Calculated properties

crystal, space group, theory, remark, result
ordered Mg0.5Zn0.5S, P3m1, HSE06+BSE, -, refractive index at λ = 589 nm from the Bethe–Salpeter equation 2.429
MoHfN2, Pmmn, DFT (PBEsol), without LO-TO splitting, top zone-centre optical mode 600 1/cm